Simulation summary

MEAM (force field) predicts that L12 FePd3 (+4.5% (110) biaxial strain) (remark: without LO-TO splitting) has a highest zone-center phonon frequency of 210 cm-1.